Computed values

When RbLiCd3O4 in Cm (ε_[010] = -0.5%, uniaxial) is calculated with mTASK, the calculated smallest direct gap is 2.229 eV.

When NiAuAl2 in P3m1 is calculated with EAM (force field) (remark: doubtful: it relaxed to a cell whose proportions differ from the given one's by over 8%), the elastic modulus C44 is 21.94 GPa, the Poisson's ratio from the Hill-averaged bulk and shear moduli is 0.374, the polycrystalline longitudinal sound velocity is 4.168 km s⁻¹, the transverse sound velocity vt of the polycrystalline aggregate is 1.871 km s⁻¹ and the elastic Debye temperature θD is 251.1 K.